DFT-HSE06 gives Zn2WO4 in Imm2 (wavelength: 248) a refractive index n at 248 nm from the HSE06 band structure of 2.69 and a double refraction at 248 nm calculated from HSE06 hybrid-functional bands of 0.499.

DFT-HSE06 gives Ag2HgSnSe2S2 in C2 (wavelength: 248) a refractive index n at 248 nm from the HSE06 band structure of 2.57 and a double refraction at 248 nm calculated from HSE06 hybrid-functional bands of 0.264.

DFT-HSE06 predicts that Ga2Se5 in I4/m (wavelength: 248) has a refractive index n at 248 nm from the HSE06 band structure of 2.08 and a double refraction at 248 nm calculated from HSE06 hybrid-functional bands of 2.015.